Simulation summary

r2SCAN + Boltzmann transport with a constant mean free path run on SrBi3 [Pm-3m, no. 221], r2SCAN-optimized geometry (remark: this method missed its lab check; without dispersion, so weakly bound layers or chains may lie too far apart; the bands' parts of the mean Hall coefficient nearly cancel, so unequal scattering could change even its sign) finished: ordinary Hall coefficient R_0 in the weak-field limit at 295 K (negative for electron-like carriers) = 1.24 ×10⁻¹⁰ m³/C
r2SCAN+rVV10 run on clean platinum (111) surface, full inhibitor layer of ethanol (bound by EtOH → C2H5O* + ½ H2), surface cell area 1.67 nm², 4.2 molecules nm⁻² finished: maximum gap diameter in the layer after loss of its most weakly bound molecule = 3.1 angstrom, A_vdW/A_surface, with A_vdW the area covered by the molecules' van der Waals spheres = 0.84, maximum opening diameter = 1.6 angstrom, mean top-atom height of the adsorbed molecules above the surface = 4.1 angstrom
r2SCAN+rVV10 run on wurtzite GaN with Sr on 16.7% of the cation sites and Ge on 16.7% of the cation sites, stress-free, one quasi-random Ga32Sr8Ge8N48 cell finished: calculated density = 5.765 g/cm^3, effective polar-mode frequency perpendicular to the c-axis = 472 cm-1, effective polar phonon frequency (∥ c) = 360 cm-1
scalar-relativistic MP2 run on an isolated pair of neutral Sc and Fe atoms, lowest electronic state found, relative to the separate atoms (remark: not checked against measurements; less sure, as one determinant describes the pair poorly; far from CCSD(T), as second order isn't enough) finished: energy relative to the separated atoms at R = 1.5 Å = 0.531 eV, energy relative to the separated atoms at R = 1.6 Å = -4.253 eV, energy relative to the separated atoms at R = 1.8 Å = 2.223 eV
HSE06 run on 2H-AlN, silicon dopant on a nitrogen site (Si_{N}), charge +2, spin 3/2, about C3v symmetry, nucleus: Si with 4 Al at 2.39 to 2.42 Å, part of the defect and with the most spin (remark: the isotropic part lacks core polarization) finished: smallest-magnitude principal value of the ²⁹Si hyperfine tensor = -27.7 MHz, intermediate-magnitude principal value of the ²⁹Si hyperfine tensor = -29.6 MHz, ²⁹Si HF tensor principal value A_ii (largest in magnitude) = -29.6 MHz
r2SCAN-D4//PBE0-D3(BJ) run on gas-phase reaction Al(CH3O)I2 → Al(CH3O)I + I (remark: not checked against measurements) finished: Δ_rH(298 K) = 321.5 kJ/mol
rev-vdW-DF2//r2SCAN+rVV10 run on a-SiO2 with an OH site density of 4.1 sites/nm², reaction O-[C3H9Si]* + Hf(OiPr)4 → O-Hf(OiPr)3* + [C3H9Si]OiPr (Hf(OiPr)4 = tetraisopropoxohafnium) at a full inhibitor layer of (dimethylamino)trimethylsilane (bound by SiMe3(NMe2) + H* → SiC3H9* + C2H7N; 2.8 per nm²), less one molecule per cell,, slab cell with a surface area of 1.45 nm² (remark: not checked against measurements; one patch of a glass that a learned potential made; the slab has a lower form) finished: reaction energy from the separated reactants to the adsorbed products = -0.42 eV, E(separated products) − E(separated reactants) = -0.50 eV
DD-PBE0 + transition-state theory with r2SCAN prefactors run on interstitial H in amorphous In-Ga-Zn-O with an In:Ga:Zn atomic ratio of 1:3:6, site mean (remark: a learned potential made the glass; not checked against measurements; only 15 of 32 sites gave a value; a larger cell would probably lower r2SCAN's barrier at most sites) finished: log10 k_hop(100 °C) in s⁻¹, minimum-E_a transfer of H from a metal cation to a lattice oxygen giving OH, charge state -1 = -3.0, log10 k_hop(250 °C) in s⁻¹, minimum-E_a transfer of H from a metal cation to a lattice oxygen giving OH, charge state -1 = 1.6, log10 k_hop(400 °C) in s⁻¹, minimum-E_a transfer of H from a metal cation to a lattice oxygen giving OH, charge state -1 = 4.2